[DFT (LDA)] wakefieldite (yttrium orthovanadate): mean clamped-ion dielectric constant = 4.306, direction-averaged n(0) = 2.075, optical anisotropy Δn (ne − no) = 0.210 [experiment: refractive index = 2.1 (tetragonal, single crystal, average index), size of the birefringence = 0.23 (tetragonal, single crystal, at 589 nm)]
[DFT (LDA)] O6Pd2RaSr in P3m1, trigonal: mean clamped-ion dielectric constant = 5.609, direction-averaged n(0) = 2.368, optical anisotropy Δn (ne − no) = 0.652